Simulation summary

* (1 0 0) monoclinic NaMn3O6 surface (No. 12), 9.4 Å slab: SCAN+rVV10 (remark: doubtful) work function 5.59 eV
* (10-11) rhombohedral Ni surface (No. 166), 10.5 Å slab: EAM (force field) surface energy 1.51 J/m2; vs experiment: Ni (Fm-3m): mean surface energy 2.28 J/m² (solid-vapor surface)
* SrAg2GaSn (Imm2), neutral Sr vacancy, 25-atom cell, from the pure elements: HSE06 hybrid DFT (remark: doubtful: it includes the strain energy of another functional's geometry) defect formation energy 2.88 eV
* (10-10) B8 BaO surface, 9.7 Å slab: HISS ionization energy 2.75 eV; vs experiment: BaO (Fm-3m): ionisation energy 5 eV (photoemission threshold)